DFT results

When an isolated sheet of AsS₂ is calculated with HISS, the electron affinity χ is 3.40 eV.

When W_Ti (12-fold site) in Ti₆MnP₂ (P31m) (substituted fraction x = 1/18) is calculated with r2SCAN+rVV10+SOC (remark: doubtful: it includes the strain energy of another functional's geometry), the substitution energy is 0.48 eV.